## a parallel bilayer of WS2 in AbA BcB stacking, under a vertical pressure of 0.5 GPa, sites lettered from the bottom, anions in capitals
HSE06 on r2SCAN+rVV10 geometries results
remark: not checked against measurements
valence band maximum at the Γ point with respect to the top-surface vacuum level: -5.728 eV
layer 1 contribution to the VBM (layers counted from the bottom): 47 %
layer 2 contribution to the VBM (layers counted from the bottom): 53 %
CBM at K vs. vacuum (top surface): -3.868 eV
layer-resolved CBM weight (layer 1, numbered bottom to top): 100 %
layer-resolved CBM weight (layer 2, numbered bottom to top): 0.00 %

## R-stacked bilayer of trigonal prismatic WSe₂ with the top-layer anions directly above the bottom-layer metal atoms, P_⊥ = 0.5 GPa, sites bottom → top, anions uppercase
HSE06 on r2SCAN+rVV10 geometries results
remark: not checked against measurements
valence band maximum at the Γ point with respect to the top-surface vacuum level: -5.399 eV
layer 1 contribution to the VBM (layers counted from the bottom): 47 %
layer 2 contribution to the VBM (layers counted from the bottom): 53 %
CBM at K vs. vacuum (top surface): -3.519 eV
layer-resolved CBM weight (layer 1, numbered bottom to top): 100 %
layer-resolved CBM weight (layer 2, numbered bottom to top): 0.00 %

## 5-layer stack of MoS2 in AbA CaC BcB CaC AcA stacking, stacking listed bottom to top, anions in uppercase
LDA results
remark: not checked against measurements
VBM energy with the top-side vacuum level set to zero: -5.436 eV
CBM energy referenced to the top-surface vacuum level: -4.631 eV

## 5-layer stack of BN in Ab Bc Ca Bc Cb stacking, stacking listed bottom to top, anions in uppercase
rev-vdW-DF2 results
remark: not checked against measurements
VBM energy with the top-side vacuum level set to zero: -5.901 eV
CBM energy referenced to the top-surface vacuum level: -1.776 eV